Calculated properties

r²SCAN predicts that CaY2HfSe6 (C2) has a net spin moment of 0.00 μB/atom.
r2SCAN+rVV10 predicts that YNiTiS5 (P3) (remark: the magnetic order is undecided) has a net spin moment of 0.03 μB/atom.
r2SCANh predicts that Ag2VCO2F6 (P-1) (remark: the magnetic order is undecided) has a net spin moment of 0.00 μB/atom.
r²SCAN gives Hf2Ti3C4 (C2/m) a net spin moment of 0.00 μB/atom.